At the BEEF-vdW level, MgSnAsSb in R3m shows an E_f of -0.2 eV atom⁻¹.